{"formula": "Si DB backed by three C atoms near the interface of SiO₂ with the polar faces of 4H-SiC, interface model 3", "case": "0.6 Å into the 4H-SiC from interface 1, the Si face, (0001), of 4H-SiC against SiO2, total charge +1, reaction: Si-H + H on an anion → bare Si + H2", "xc": "r2SCAN + transition-state theory with a kT/h prefactor", "remark": "one path at one site in one model; the reactants have a lower arrangement; the same calculation in HSE06 missed its lab check", "log10 of the forward rate constant (s⁻¹) from the ZPE-corrected barrier at 125 °C": 5.9, "log10 of the forward rate constant (s⁻¹) from the ZPE-corrected barrier at 400 °C": 9.0}